HSE06+SOC predicts that electrons in the conduction band of SrZnOTe (P63mc) has a (S²σ/τ)_max at T = 300 K subject to abs(S) ≥ 100 μV/K of 1.9 ×10¹⁰ W/(m K² s).
HSE06+SOC gives hole-type charge carriers in Mg2ScNbN4 (P2/m) a (S²σ/τ)_max at T = 300 K subject to abs(S) ≥ 100 μV/K of 15 ×10¹⁰ W/(m K² s).
HSE06+SOC gives hole-type charge carriers in HfS3 (hafnium trisulfide) (Cmcm) a max. power factor/τ (T = 300 K) of 9.4 ×10¹⁰ W/(m K² s), a max. power factor/τ (T = 600 K) of 29 ×10¹⁰ W/(m K² s) and a max. power factor/τ (T = 900 K) of 47 ×10¹⁰ W/(m K² s).
HSE06+SOC gives hole-type charge carriers in Ba2Cd2As3 (C2/m) a max. power factor/τ (T = 300 K) of 7.3 ×10¹⁰ W/(m K² s), a max. power factor/τ (T = 600 K) of 13 ×10¹⁰ W/(m K² s) and a max. power factor/τ (T = 900 K) of 16 ×10¹⁰ W/(m K² s).